{"compound": "the Σ5 (670)/(9-20)[001] asymmetric tilt grain boundary in fcc Rh", "method": "r²SCAN + Landauer transport", "remark": "this method missed its lab check; may not be converged", "AR [fΩ m²]": 0.446, "average probability that an electron coming from the (670) grain is reflected [%]": 50.6, "average probability that an electron coming from the (9-20) grain is reflected [%]": 51.6, "areal Landauer conductance [×10¹⁵ S/m²]": 1.145}
{"compound": "Σ27 (115)[1-10] symmetric tilt grain boundary in bcc Ta", "method": "LAK + Landauer transport", "remark": "the same calculation in r2SCAN missed its lab check; may depend on the cell's size", "AR [fΩ m²]": 1.16, "electron reflection coefficient R (mean) [%]": 66.1, "areal Landauer conductance [×10¹⁵ S/m²]": 0.5702}
{"compound": "Σ51 (551)[1-10] symmetric tilt grain boundary in CsCl-type IrAl", "method": "PBEsol + Landauer transport", "remark": "the same calculation in r2SCAN missed its lab check on pure metals' clean boundaries; may not be converged", "AR [fΩ m²]": 6.56, "electron reflection coefficient R (mean) [%]": 68.1, "areal Landauer conductance [×10¹⁵ S/m²]": 0.1037}
{"compound": "TaN (30-34) twin boundary (WC type)", "method": "r²SCAN + Landauer transport", "remark": "this method missed its lab check on pure metals' clean boundaries; a lower structure may exist; sensitive to the cell, as the crystal has few channels", "AR [fΩ m²]": 117, "electron reflection coefficient R (mean) [%]": 77.1, "areal Landauer conductance [×10¹⁵ S/m²]": 0.006611}
{"compound": "Σ3 (22-1)‖(001) asymmetric tilt boundary of B1-type HfN around [1-10]", "method": "LAK + Landauer transport", "remark": "the same calculation in r2SCAN missed its lab check on pure metals' clean boundaries; a lower structure may exist", "AR [fΩ m²]": 2.09, "average probability that an electron coming from the (22-1) grain is reflected [%]": 71.3, "average probability that an electron coming from the (001) grain is reflected [%]": 68.6, "areal Landauer conductance [×10¹⁵ S/m²]": 0.3340}
{"compound": "the (31-44) twin boundary in WC-type WC", "method": "PBEsol + spin-orbit coupling + Landauer transport", "remark": "the same calculation in r2SCAN missed its lab check on pure metals' clean boundaries", "AR [fΩ m²]": 5.84, "electron reflection coefficient R (mean) [%]": 61.6, "areal Landauer conductance [×10¹⁵ S/m²]": 0.1055}
{"compound": "Si-terminated fluorite CoSi2(111) / 4 atomic planes of hcp Ti(0001) / Si-terminated fluorite CoSi2(111) junction", "system": "stack listed bottom to top, 7:12:7 surface unit cells, maximum strain 1.5%, twist between close-packed rows of successive crystals 11° then 11°, leads aligned", "method": "r²SCAN + Landauer transport", "remark": "this method missed its lab check on sharp joins of pure metals; an idealized interface; a layer is distorted or partly rebuilt", "AR [fΩ m²]": 4.67, "electron reflection coefficient R (mean) [%]": 79.2, "areal Landauer conductance [×10¹⁵ S/m²]": 0.1697}
{"compound": "C40 VSi2(0001) / 4 atomic planes of hcp Ru(0001) / C40 VSi2(0001) junction", "system": "stack given from the bottom up, 1/3/1 in-plane cell matching, maximum strain 2.2%, parallel close-packed rows", "method": "r²SCAN + Landauer transport", "remark": "this method missed its lab check on sharp joins of pure metals; an idealized interface", "AR [fΩ m²]": 4.11}
{"compound": "N at 12.7 atoms per nm² sandwiched by CsCl-type RuAl(110) on either side", "system": "bottom-to-top order, close-packed directions parallel", "method": "r²SCAN + Landauer transport", "remark": "this method missed its lab check on sharp joins of pure metals; an idealized interface; it has moments that may be an artifact; a lower structure may exist", "AR [fΩ m²]": 3.11, "electron reflection coefficient R (mean) [%]": 80.8, "areal Landauer conductance [×10¹⁵ S/m²]": 0.2601}
{"compound": "stack of C11b WSi2(110) (bottom), 7 atomic layers of N-terminated rocksalt TaN(111) (middle) and C11b WSi2(110) (top)", "system": "bottom-to-top order, 3:7:3 commensurate interface supercell (surface cells per layer), max. strain 3.4%, layer-to-layer twist of close-packed rows 19°, then 19°", "method": "r²SCAN + Landauer transport", "remark": "this method missed its lab check on sharp joins of pure metals; an idealized interface; sensitive to the Fermi level; a layer is distorted or partly rebuilt; sensitive to the cell, as the crystal has few channels", "AR [fΩ m²]": 40.3, "areal Landauer conductance [×10¹⁵ S/m²]": 0.02090}